Crystal	Symmetry	Case	Functional	Remark	Result
α-cristobalite SiO2(101) with 4.9 single Si-OH groups per nm²	-	etch step (*CH2)(*O)2SiF + HF(g) → (*O)2SiF2 + *CH3 (HF breaking the Si-C back bond; CH2 in place of one of the site's O neighbours), in-plane supercell area: 1.63 nm2	HSE06-D3(BJ)//r2SCAN+rVV10	not checked against measurements	adsorption energy before reaction (negative if bound) -0.68 eV; reaction energy (from the separated reactants to the product) -0.41 eV
zinc-blende Si0.5Ge0.5	F-43m, no. 216	germanium–silicon divacancy (V_Ge–V_Si), ordered alloy, -2 charge state, total spin 1, near-Cs symmetry	HSE06	-	net spin on all the Ge atoms 1.29 electrons; net spin on all the Si atoms 0.71 electrons
theta-alumina	-	nitrogen on the oxygen site next to an aluminum-site vacancy (N_O–V_Al), most stable configuration of each charge state	r2SCAN	the supercell may bias an open shell's anisotropy; not checked against measurements	lowest principal value of the elastic dipole (positive if it expands the crystal) (charge -2, Fermi level at the valence band top) -13.5 eV; middle principal value of the elastic dipole (positive if it expands the crystal) (charge -2, Fermi level at the valence band top) 3.3 eV; highest principal value of the elastic dipole (positive if it expands the crystal) (charge -2, Fermi level at the valence band top) 8.3 eV
cubic diamond (carbon)	-	indium on a lattice site (In_C), q = +1, S = 2/2, without phonon–carrier scattering, n_def = 1×10²⁰ cm⁻³	r2SCAN + T-matrix and Boltzmann transport	this method missed its lab check on dopants that give free carriers; leaves out scattering by the defect's spin or reorientation; rough, as its spin state depends on the k-points	mean phonon-defect scattering rate from the force-constant change alone (4 THz) 1.8 ns⁻¹; mean phonon-defect scattering rate from the force-constant change alone (6 THz) 11 ns⁻¹; mean phonon-defect scattering rate from the force-constant change alone (8 THz) 51 ns⁻¹; mean phonon-defect scattering rate from the force-constant change alone (12 THz) 320 ns⁻¹; mean phonon-defect scattering rate from the force-constant change alone (16 THz) 250 ns⁻¹; mean phonon-defect scattering rate from the force-constant change alone (24 THz) 130 ns⁻¹
the reaction AlH3(N(CH3)3)* → AlH3* + N(CH3)3* on Al-terminated RuAl(100)	-	-	rev-vdW-DF2	this method puts whole depositions too far uphill	reaction energy (each species adsorbed separately) 0.11 eV
ZrSb	P2_13, no. 198	at the r2SCAN equilibrium geometry	r2SCAN + Boltzmann transport with a constant mean free path	not checked against measurements	transverse orbital magnetoresistance Δρ/ρ (averaged over three axes, with field times mean free path at 100 T nm) 0.73 %; transverse orbital magnetoresistance Δρ/ρ (averaged over three axes, with field times mean free path at 1000 T nm) 25 %; longitudinal orbital magnetoresistance Δρ/ρ (averaged over three axes, with field times mean free path at 100 T nm) 0.15 %; longitudinal orbital magnetoresistance Δρ/ρ (averaged over three axes, with field times mean free path at 1000 T nm) 3.6 %
gas-phase reaction NbCl3 → NbCl2 + Cl	-	-	a collision-limit estimate on ωB97M-V//PBE0-D3(BJ)	not checked against measurements	log10 of an upper bound on the high-pressure rate constant in s⁻¹ (200 °C) -30.3; log10 of an upper bound on the high-pressure rate constant in s⁻¹ (300 °C) -22.2; log10 of an upper bound on the high-pressure rate constant in s⁻¹ (400 °C) -16.5
MoBr4* + SiH3* -> MoBr3* + SiH3Br* on Si-terminated Mo3Si (110)	-	-	rev-vdW-DF2	this method puts whole depositions too far uphill	reaction energy (each species adsorbed separately) -0.51 eV
reaction Bi(NH2)2(g) + e⁻ → Bi(NH2)⁺(g) + NH2(g) + 2e⁻	-	-	r2SCAN-D4//ωB97X-D3(BJ)	not checked against measurements	thermochemical threshold energy at 0 K 9.25 eV
clean Mo(110) surface	-	reaction C5H13O2Si* + H2O → C5H14O3Si + H* at a full inhibitor layer of trimethoxy(propyl)silane (bound by Si(nPr)(OMe)3 → SiC5H13O2* + CH2O* + ½ H2; 2.0 per nm²), 1.54 nm² supercell, gas pressure 10 Pa	transition-state theory on optB88-vdW//r2SCAN+rVV10	r2SCAN+rVV10 missed its lab check on layers' densities and losses; a higher saddle may lie on the way; a lower path may exist; the loss may only thin the layer; with estimated vibrations	log10 of the net rate per site in s⁻¹, ignoring competing reactions (150 °C) -16.8; log10 of the net rate per site in s⁻¹, ignoring competing reactions (250 °C) -13.3; log10 of the net rate per site in s⁻¹, ignoring competing reactions (350 °C) -10.9; log10 of the net rate per site in s⁻¹, ignoring competing reactions (450 °C) -9.2
solution-phase reaction CH3C(O)OOH + GeH3(GeH3) → CH3COOH + GeH3(OGeH3) (solvent: water)	-	1 M undissociated species in pure water, implicit solvent only	PBE0-D3(BJ)/SMD//B3LYP-D4	checked against only a few measurements	Gibbs energy of reaction at 25 °C -331.4 kJ/mol
zinc-blende silicon carbide	-	chlorine on the carbon site (Cl_C)	r2SCAN	-	Bader charge of the Cl atom (defect charge +3) -0.94 e; Bader charge of the Cl atom (defect charge +2) -0.92 e; Bader charge of the Cl atom (defect charge +1) -0.90 e
the gas-phase reaction SiH3(NSi2H6) + NH3 → SiH3(NH2) + disilazane	-	NSi2H6: disilylamido	PBE0-D3(BJ)	-	magnitude of the transition state's imaginary frequency 593 cm-1; N-H distance in the transition state (breaking bond) 1.131 Å; Si-N distance in the transition state (breaking bond) 2.336 Å; N-H distance in the transition state (forming bond) 1.498 Å; Si-N distance in the transition state (forming bond) 1.865 Å
clean Ru(0001) surface	-	reaction [C5HF6O2]* + Ru(EtCp)2 → EtCp* + [C5HF6O2]Ru(EtCp)* (Ru(EtCp)2 = bis(ethylcyclopentadienyl)ruthenium) at a full inhibitor layer of hexafluoroacetylacetone (enol) (bound by Hhfac → C5HO2F6* + ½ H2; 2.5 per nm²), 1.57 nm² supercell, gas pressure 10 Pa	transition-state theory on rev-vdW-DF2//r2SCAN+rVV10	not checked against measurements; from a constrained structure, not a true saddle; its electronic state is in doubt; the final products' energy is unknown; with estimated vibrations	log10 of the net rate per site in s⁻¹, ignoring competing reactions (150 °C) -68.8; log10 of the net rate per site in s⁻¹, ignoring competing reactions (250 °C) -56.0; log10 of the net rate per site in s⁻¹, ignoring competing reactions (350 °C) -47.2
Al interstitial in a-Al3O3N	-	+1 charge state, Fermi level at the middle of the gap, averaged over supercells using the most stable site in each	HSE06 on r2SCAN geometries	not checked against measurements; a learned potential made the glass	solution energy (against a free Al atom) -3.20 eV
zinc telluride	F-43m, no. 216	glide on (111) with slip vector 1/2[1-10], shuffle set, 2% biaxial tensile strain in the slip plane	PBEsol on r2SCAN geometries	not checked against measurements	unstable stacking fault energy (relaxed only along the normal) 741 mJ/m²